Computed values

Crystal	Case	Method	Remark	log₁₀ of the forward rate constant kf (s⁻¹) at 200 °C	log₁₀ of the forward rate constant kf (s⁻¹) at 300 °C	log₁₀ of the forward rate constant kf (s⁻¹) at 400 °C	log10 kb (s⁻¹ per site, unit coverages) at 300 °C	log10 of the fraction of gas-phase collisions with the surface that lead to reaction at 300 °C
the reaction Ir(cod)(Cp)* → Ir(Cp)* + cod* on Ir(111)	cod: 1,5-cyclooctadiene	harmonic transition-state theory on rev-vdW-DF2	this method missed its lab check on barriers; DFT didn't follow the whole path	-4.0	-0.9	1.3	-19.5	-8.1